2H-molybdenum diselenide, iridium dopant on a molybdenum site
functional: DD-RSH-CAM
remark: spin-orbit coupling matters here, and is left out; less sure for a partly filled d or f shell; a lower state may be missing
transition level above valence band (+1/0): 0.50 eV
transition level below conduction band (+1/0): 0.88 eV
transition level above valence band (0/-1): 1.12 eV
transition level below conduction band (0/-1): 0.26 eV

beta-gallium oxide (space group #12), zinc dopant on a gallium site paired with a tin dopant on a gallium site, ground-state structure at each charge state q
functional: DD-r²SCAN
remark: the supercell may bias an open shell's anisotropy; not checked against measurements
lowest principal value of the elastic dipole (positive if it expands the crystal) (charge +1, Fermi level at the valence band top): 10.3 eV
middle principal value of the elastic dipole (positive if it expands the crystal) (charge +1, Fermi level at the valence band top): 13.2 eV
highest principal value of the elastic dipole (positive if it expands the crystal) (charge +1, Fermi level at the valence band top): 13.3 eV

pristine TiN (100) facet, C atom (in C4H10Al; bonded to 2 H, C and Al; one of 2 alike) of the adsorbed product of the step AlEt3 → AlEt2* + Et*, coverage = 0.86/nm2
functional: PBEsol ΔSCF on r²SCAN+rVV10 geometries
remark: its lab check passed, but had no case like this; the product may have lower forms
core-level C 1s binding energy (from the Fermi level, calibrated to one measured line): 284.39 eV

reaction Pt(CH3)3Cp(g) + 23/2 O2(g) → Pt(s) + 8 CO2(g) + 7 H2O(g)
functional: rev-vdW-DF2
remark: this method missed its lab check, putting depositions too far uphill
electronic reaction energy: -49.26 eV
reaction free energy with each gas at 1 bar (200 °C): -50.14 eV
reaction free energy with each gas at 1 bar (300 °C): -50.39 eV
reaction free energy with each gas at 1 bar (400 °C): -50.65 eV

aqueous Sc-O scission with HF as the etching species (Sc(OH)F(H$_{2}$O)-OSc(OH)$_{2}$(H$_{2}$O) cluster for Sc$_{2}$O$_{3}$), 3 extra explicit H2O, [etchant] = 1 M, incoming ligand coordinates to the metal first
functional: PBE0-D3(BJ)/SMD//B3LYP-D4
remark: this method missed its lab check; includes the metal's uptake of water; the metal may hold too few waters; forms with a further bridge, which can be much lower, were left out
Gibbs energy of the reactant complex relative to the separated reactants (25 °C): -76.3 kJ/mol
Gibbs energy of the first transition state relative to the separated reactants (Sc-F forms, 25 °C): -51.4 kJ/mol
Gibbs energy of the intermediate relative to the separated reactants (with the bond whole and a new group other than water on the metal, 25 °C): -109.0 kJ/mol
Gibbs energy of the second transition state relative to the separated reactants (Sc-O breaks, 25 °C): -69.1 kJ/mol
Gibbs energy of the product complex relative to the separated reactants (25 °C): -85.4 kJ/mol

gaseous ZrClBr2, name: dibromochlorozirconium
functional: binary-encounter-Bethe (BEB) theory on G0W0 levels//ωB97X-D3(BJ)
remark: not checked against measurements
total electron-impact ionization cross section at 10 eV: 0.215 Å²
total electron-impact ionization cross section at 12 eV: 0.742 Å²
total electron-impact ionization cross section at 15 eV: 3.64 Å²
total electron-impact ionization cross section at 20 eV: 7.93 Å²
total electron-impact ionization cross section at 30 eV: 12.9 Å²
total electron-impact ionization cross section at 50 eV: 16.2 Å²

zinc-blende cadmium telluride (space group #216), titanium dopant on a cadmium site, ground-state structure at each charge state q
functional: DFT-HSE06
remark: not checked against measurements
transition level above valence band (+1/0): 0.73 eV
pressure coefficient of the transition level's height above the valence band (+1/0): -6 meV/GPa
pressure coefficient of the transition level's depth below the conduction band (+1/0): 92 meV/GPa

wurtzite GaN (space group P63mc), B on Ga's site next to interstitial Be, charge +2, Cs symmetry, local vibrational mode: the 3rd highest of 13
functional: HSE06 at r²SCAN's lattice
harmonic wavenumber: 860 cm-1

beta-silicon nitride (space group #176), nitrogen-site vacancy paired with a hafnium dopant on a silicon site, N site with Si coordination number 3 and average bond distance 1.73 Å, supercell moment 1 μB for charge 0, 0 μB for charge -1
functional: HISS
remark: this method missed its lab check
transition level above valence band (0/-1): 3.43 eV
transition level below conduction band (0/-1): 3.20 eV

a free-standing (101) film of 6 cation layers cut from anatase (I41/amd) TiO2, 2×1 cell, bare, doped with 1 Si for Ti per 39 Å² cell, dopants in the outermost cation layer
functional: r²SCAN+rVV10
remark: not checked against measurements
mean effective coordination number of Si: 4.7
mean bond length of Si: 1.737 Å
mean Bader charge of Si: 3.20 e
mean change in the bond vectors far from the dopants: 0.00 Å

gas-phase insertion reaction of SiF$_{2}$ with Si(CH$_{3}$)$_{4}$ giving CH$_{3}$Si(CH$_{3}$)$_{2}$SiF$_{2}$CH$_{3}$
functional: ωB97M-V//ωB97X-D3(BJ)
reaction enthalpy at 298 K: -117.5 kJ/mol
Gibbs energy of reaction at 100 °C and 1 bar: -64.4 kJ/mol
Gibbs energy of reaction at 200 °C and 1 bar: -49.3 kJ/mol
Gibbs energy of reaction at 300 °C and 1 bar: -34.2 kJ/mol
Gibbs energy of reaction at 400 °C and 1 bar: -19.2 kJ/mol

SiH2Cl2 adsorbed on Si-terminated MnP-type RhSi(011) (axes b < a < c) precovered with 4.4 CH2CHCH2 per nm², 1.58 nm² cell
functional: r²SCAN+rVV10//rev-vdW-DF2
remark: the same calculation in rev-vdW-DF2 missed its lab check on clean surfaces; an adsorbed state may be short-lived
change in adsorption energy from the clean surface (positive if weaker): 0.14 eV

hexagonal lanthanum oxide, yttrium dopant on a lanthanum site, charge -1, spin 1/2, about Cs symmetry, nucleus: La with 7 O at 2.35 to 2.83 Å, 3.83 Å from the atom with the most spin, mean of 2 alike
functional: DFT-HSE06
remark: hardly checked against measurements for such a metal; the defect's images may have set the spin's place; the orbital term is left out, and may be large; the isotropic part lacks core polarization
isotropic ¹³⁹La hyperfine coupling a: -9.45 MHz
axial ¹³⁹La hyperfine coupling b (A∥ = a + 2b): 3.83 MHz

bare (1$\bar{1}$02)-oriented α-Al$_{2}$O$_{3}$ substrate, ordered monolayer of the alcohol C12H26O (R-OH → RO* + H*, R = dodecyl, H* on a surface anion), Γ = 4.11 molecules nm⁻², 1/cell
functional: optB88-vdW on rev-vdW-DF2 geometries
remark: this kind of calculation missed its lab check; such changes were mostly too negative
change in work function on coating (the step in the vacuum level, with no band bending): -0.51 eV

the gas-phase insertion HfI4 + GeH2 → Hf(GeH2I)I3
functional: ωB97X-D3(BJ)
remark: the bond is only partly broken in the product
Hirshfeld charge on the Hf in the product: 0.32 e
Hirshfeld charge on the Ge in the product: 0.15 e

a-HfO$_{2}$ with OH coverage of 6.7 nm⁻², O atom (bonded to C; one of 2 alike) of intact adsorbed Co(CO)3(NO), coverage = 0.84/nm2
functional: r²SCAN on r²SCAN+rVV10 geometries
remark: one small patch, and a learned potential made the glass; less sure, as electrons probably drifted into a level that the hole pulls down
Bader charge of O (with the core hole, counting its charge): -0.67 e
adsorbate's gain of Bader electrons with the core hole (which overstates the charge transfer): 0.24

reaction SiH3CH3* → CH3* + SiH3* on Ru/Si-terminated CsCl-type RuSi(110) precovered with 2.1 tmm per nm², 0.97 nm² cell, tmm: trimethylenemethane
functional: rev-vdW-DF2
remark: not checked against measurements; it may split as it lands
reaction energy (each species adsorbed separately): 0.37 eV

capacitor at V = 0 (film: wurtzite Ga$_{0.67}$Sc$_{0.33}$N (0001), both electrodes: CoSi$_{2}$ (111) with Si termination), thickness 8 cation planes, zigzag-ordered alloy, fluorite-type CoSi$_{2}$ electrode strained to the film, abrupt single-domain model
functional: r²SCAN+rVV10
remark: not checked against measurements
out-of-plane polarization in the film's middle as a share of the bulk's: 103 %

In$_{0.5}$Ga$_{0.5}$As(110) + 8.2 Cl/nm² (adsorbed on the bare surface), surface area of 1.46 nm² per cell
functional: r²SCAN+rVV10
remark: a rebuilt layer, which a real surface needn't reach; the alloy is an ordered stand-in; this method missed its lab check on level shifts
highest occupied level of the slab's upper half (relative to vacuum): -6.13 eV
lowest unoccupied level of the slab's upper half (relative to vacuum): -5.15 eV

p(2×2) asymmetric-dimer reconstruction of clean Ge(100), Cl atom (bonded to B, and to Ge of the surface) of intact adsorbed BCl3, coverage = 0.78/nm2
functional: r²SCAN ΔSCF on r²SCAN+rVV10 geometries
remark: its lab check passed, but had no case like this; partly dissociated, with a bond stretched by over 18%; at best metastable, as a reacted form is lower
core-level Cl 2p3/2 binding energy (from the vacuum level of the adsorbate-free surface, calibrated to one measured line): 203.55 eV

one Re atom on free-standing monolayer 1T-PtS2 with two S vacancies, one in each face and as close as they can be
functional: RPBE on r²SCAN+rVV10 geometries
remark: not checked against measurements; may not be converged; the empty opening is metastable; a trap on the path costs more to leave
barrier to pass through the sheet from where it lands: 0.52 eV

HfN (space group Fm-3m), Ge migration by the vacancy mechanism, on N's site, paired with a vacancy of N, rich limits set by the pure elements or spontaneous vacancies, ignoring other compounds
functional: DFT-r2SCAN
remark: this method missed its lab check; diffusion in real samples may be far faster
activation energy of diffusion with equilibrium vacancies (Hf-rich): 3.38 eV
activation energy of diffusion with equilibrium vacancies (N-rich): 4.26 eV

β-silicon carbide, beryllium dopant on a silicon site, 3C phase, net charge -1, total spin 1/2, approximate point group C3v
functional: DD-PBE0 on HSE06 geometries
net spin on all the Be atoms: 0.05 electrons
net spin on all the C atoms: 0.90 electrons
net spin on all the Si atoms: 0.06 electrons

single Al adatom at a B-type step on Al(111) with Mg in every other edge site
functional: DFT-PBEsol
remark: the added element's arrangement is assumed
energy at the step's foot relative to the terrace: -0.596 eV

initially bare wurtzite ZnO(10-10), after replacing 3.0 O per nm² by 2 Br each, 1.34 nm² cell
functional: r²SCAN+rVV10
remark: a rebuilt layer, which a real surface needn't reach
shift of the vacuum level from the unmodified surface (against the potential deep in the slab): 0.39 eV

bare tetragonal SrTiO3(001), SrO-ended, ordered monolayer of the sulfonic acid C6H6O3S (R-SO3H → RSO3* + H*, R = phenyl, H* on a surface anion), Γ = 2.2 molecules nm⁻², 2/cell
functional: rev-vdW-DF2
mean number of bonds to the surface: 3.5 per molecule
mean bond length from the molecule's O to the surface's Sr: 2.78 Å

Ta$_{4}$N$_{5}$ (space group #87), V_Ta–O complex
functional: DFT-r2SCAN
remark: not checked against measurements
log10 of the vacancies per host atom needed to trap half of the O (100 °C): -9.2
log10 of the vacancies per host atom needed to trap half of the O (400 °C): -5.3
log10 of the vacancies per host atom needed to trap half of the O (800 °C): -3.5

amorphous In-Ga-Zn oxide (In:Ga:Zn = 1:3:6), Zn atom (neighbours O at 1.81, 1.89 and 2.01 Å; nearest metal Zn at 2.70 Å; 2.38 Å from the defect) at an O vacancy (charge +2; the missing O was bonded to 4 Zn; nearest metals Zn at 2.4 Å, Zn at 2.8 Å, Zn at 3.0 Å, Zn at 3.1 Å and Ga at 3.6 Å)
functional: DFT-r2SCAN
remark: not checked against measurements; a learned potential made the glass; includes a lasting rearrangement of the glass; without the cell's charged background, about 0.2 eV higher per unit of positive charge; with the core hole its sign may differ
initial-state Zn 1s binding-energy shift (relative to its element's mean in the defect-free film): 1.48 eV
initial-state Zn 1s binding-energy shift (relative to the same atom without the defect): 1.03 eV

amorphous Ga-Zn mixed oxide with a molar Ga-to-Zn ratio of 1:1, O atom (bonded to 3 Ga; 2.88 Å from the defect) at an O vacancy holding two H (charge +2; as one H on metal and a hydroxyl; the missing O was bonded to 2 Ga and 1 Zn; nearest metals Ga at 1.8 Å, Zn at 2.2 Å, Ga at 2.9 Å, Zn at 3.1 Å and Ga at 3.2 Å)
functional: DFT-r2SCAN
remark: not checked against measurements; a learned potential made the glass; without the cell's charged background, about 0.2 eV higher per unit of positive charge; with the core hole its sign may differ
initial-state O 1s binding-energy shift (relative to its element's mean in the defect-free film): 0.67 eV
initial-state O 1s binding-energy shift (relative to the same atom without the defect): 0.17 eV

amorphous In-Zn mixed oxide with a molar In-to-Zn ratio of 1:3, Zn atom (bonded to 4 O; 3.11 Å from the defect) at interstitial H (charge +1; as a hydroxyl; nearest metals Zn at 2.4 Å, Zn at 2.4 Å, Zn at 2.6 Å, In at 2.6 Å and In at 2.9 Å)
functional: LAK on r²SCAN geometries
remark: such values missed their lab check; a learned potential made the glass
quadrupole coupling C_Q of ⁶⁷Zn: 13.0 MHz

low-density non-crystalline InGaZnO$_{4}$ (mass density 4.75 g/cm³), In atom (neighbours O at 2.02, 2.11, 2.16 and 2.30 Å; H at 2.37 Å; nearest metal Zn at 2.80 Å; 2.32 Å from the defect) at an O vacancy holding one H (charge 0; as H on metal; the missing O was bonded to 3 In; nearest metals In at 2.2 Å, In at 2.3 Å, In at 2.4 Å, Zn at 3.2 Å and In at 3.7 Å)
functional: HSE06 on r²SCAN geometries
remark: not checked against measurements; a learned potential made the glass; it may ionize in a larger cell; this method's Ga and In couplings were 30 to 70% too small in two measured radicals; the isotropic part lacks core polarization; this form is never the stable one in HSE06
isotropic ¹¹⁵In hyperfine coupling: 560 MHz
principal ¹¹⁵In hyperfine value (smallest in size): 511 MHz
principal ¹¹⁵In hyperfine value (middle in size): 520 MHz
principal ¹¹⁵In hyperfine value (largest in size): 649 MHz

amorphous In-Zn mixed oxide with a molar In-to-Zn ratio of 1:5, Zn atom (bonded to 4 O at 1.92 to 2.09 Å), pristine, quenched model 5
functional: LAK on r²SCAN geometries
remark: such values missed their lab check; a learned potential made the glass
quadrupole coupling C_Q of ⁶⁷Zn: 26.3 MHz